- HgSCl in P-3m1: r2SCAN+rVV10 ΔHf -0.2 eV/atom